Calculated properties

SrSiN2 (P21/c), (100) surface, ending in Sr over 2 N, from the bulk band edges / HSE06 / electron affinity (EA) -1.4 eV
Sr6CaZr(BO3)6 (R-3), (11-20) surface, ending in O over half a plane of Sr and Sr, from the bulk band edges / r2SCAN / electron affinity (EA) -0.4 eV
(010) HgRbSbSe3 surface (No. 14), terminated by half a plane of Sb over 2 Se, from the bulk band edges / r2SCAN+rVV10 / electron affinity (EA) 4.3 eV
(10-1) Al8O18B4 surface (No. 12), terminated by 4 O over Al, half a plane of Al2O2B4 and O, from the bulk band edges / HSE06 / electron affinity (EA) 3.6 eV
(110) Mo2CaSrO8 surface (No. 119), terminated by 2 O over CaMo, from the bulk band edges / r2SCAN / electron affinity (EA) 4.2 eV
(110) VSnO4 surface (No. 65), terminated by O over V, from the bulk band edges / r2SCAN+U / electron affinity (EA) 5.7 eV
Bi6MgO8(SO4)2 (C2), (100) surface, ending in O over O, from the bulk band edges / r2SCAN / electron affinity (EA) 2.5 eV
barium monoferrite (BaFe2S4) (I4/m), (100) surface, ending in S over S and BaFe2, from the bulk band edges / r2SCAN / electron affinity (EA) 4.7 eV
(010) HgCu2SiTe3Se surface (No. 8), terminated by CuTe over HgSiTeSe, from the bulk band edges / r2SCAN+rVV10 / electron affinity (EA) 4.9 eV
(101) GaCd2AgTe4 surface (No. 121), terminated by half a plane of Ag over Te, from the bulk band edges / HSE06 / electron affinity (EA) 4.1 eV
(101) lithium ytterbium oxide surface (No. 141), terminated by Li2O2 over Yb2O, from the bulk band edges / r2SCAN / electron affinity (EA) 4.3 eV
(111) magnesium cobalt sulfide surface (No. 227), terminated by half a plane of Co over Mg, from the bulk band edges / HSE06 / electron affinity (EA) 2.6 eV
(010) InCuTeS surface (No. 9), terminated by InTe over S, from the bulk band edges / r2SCAN+rVV10 / electron affinity (EA) 4.5 eV
(210) pyrite-type zinc diselenide surface, terminated by half a plane of Zn over Se, from the bulk band edges / HSE06 / electron affinity (EA) 4.0 eV
(010) VSiO3 surface (No. 15), terminated by VO2 over VSi2O2, from the bulk band edges / r2SCAN+U / electron affinity (EA) 1.5 eV
(111) VCuAg2Te4 surface (No. 111), terminated by Ag2Cu over 3 Te, from the bulk band edges / HSE06 / electron affinity (EA) 4.9 eV